With r2SCAN on HSE06 geometries, we obtain for the Be_{B}–Be_{B} complex in hexagonal BN (at the measured lattice, charge +1, spin 3/2, about C1 symmetry, nucleus: B with 3 N at 1.43 to 1.45 Å, 1.43 Å from the atom with the most spin) a quadrupole coupling eQVzz/h of ¹¹B of 3.89 MHz and a net spin on the atom (in its Voronoi cell) of -0.003 electrons.